Simulation summary

LaAg2Al2 in I4/mmm, [110] axis strained uniaxially by +1% by DFT-r2SCAN (remark: without LO-TO splitting) => top zone-centre optical mode 337 cm⁻¹
Cd2SeTe in P3m1 by r²SCAN+D3(BJ) (remark: without LO-TO splitting) => top zone-centre optical mode 178 cm⁻¹
ZrRuNiAl in F-43m by DFT (LDA) (remark: without LO-TO splitting) => top zone-centre optical mode 290 cm⁻¹
Ga3AlPAs3 in Amm2 by PBEsol+D3(BJ) (remark: without LO-TO splitting) => top zone-centre optical mode 385 cm⁻¹
Ti2TaNbGe2 in P-4m2 by PET-MAD-S 1.6 (machine-learned potential) (remark: without LO-TO splitting) => top zone-centre optical mode 276 cm⁻¹
In3AlAs4 in P3m1 by DFT-PBEsol (remark: without LO-TO splitting) => top zone-centre optical mode 344 cm⁻¹
ZrNbCN in P4/mmm by DFT (LDA) (remark: without LO-TO splitting) => top zone-centre optical mode 612 cm⁻¹
IrCuAl3 in I4mm by DFT-PBEsol (remark: without LO-TO splitting) => top zone-centre optical mode 367 cm⁻¹